Compound & System & Method & Remark & Mole fraction at T(P$_{vap}$ = 1 Torr) \\
\hline
gaseous Sn3(Me)6S3 in the saturated vapor over solid Sn3(Me)6S3 & molecular crystal, space group P43212, 4 formula units per primitive cell & r2SCAN+rVV10//rev-vdW-DF2 & the same calculation in rev-vdW-DF2 missed its lab check on differences between like compounds; melting and decomposition are ignored & 1 \\
gaseous Ga2(tBu)4(CH5N2)2 in the saturated vapor over solid Ga2(tBu)4(CH5N2)2 (CH5N2 has SMILES C[N-]N) & molecular crystal, space group P21/c, 2 formula units per primitive cell, hypothetical packing copied from the Al analogue, an ordered model of a disordered crystal & r2SCAN+rVV10//rev-vdW-DF2 & the same calculation in rev-vdW-DF2 missed its lab check on differences between like compounds; melting and decomposition are ignored & 1 \\
gaseous Mg4(OiPr)4(Me)4 in the saturated vapor over solid Mg4(OiPr)4(Me)4 & molecular crystal, space group P2/c, 2 formula units per primitive cell & PBE0-D4//rev-vdW-DF2 & the same calculation in rev-vdW-DF2 missed its lab check on differences between like compounds; melting and decomposition are ignored; this method overstates metal-organics' vapor pressures, on average over tenfold & 1 \\
gaseous Hg2I4 in the saturated vapor over solid HgI2 & layered structure, space group P42/nmc, 2 formula units per primitive cell & PBE0-D4//rev-vdW-DF2 & the same calculation in rev-vdW-DF2 missed its lab check on differences between like compounds; melting and decomposition are ignored; the volume may be wrong, to judge by measurements & 3.3e-05 \\
gaseous GaC6H13O3 in the saturated vapor over solid Ga2(C4H7O3)2(Me)4 (C4H7O3 has SMILES COC(=O)C(C)[O-]) & molecular crystal, space group P21, 2 formula units per primitive cell & PBE0-D4//rev-vdW-DF2 & the same calculation in rev-vdW-DF2 missed its lab check on differences between like compounds; melting and decomposition are ignored; this method overstates metal-organics' vapor pressures, on average over tenfold & 0.0052 \\
gaseous Al3(C6H18PSi2)3H6 in the saturated vapor over solid Al3(C6H18PSi2)3H6 (C6H18PSi2 has SMILES C[Si](C)(C)[P-][Si](C)(C)C) & molecular crystal, space group P63 & r2SCAN+rVV10//rev-vdW-DF2 & the same calculation in rev-vdW-DF2 missed its lab check on differences between like compounds; melting and decomposition are ignored & 1 \\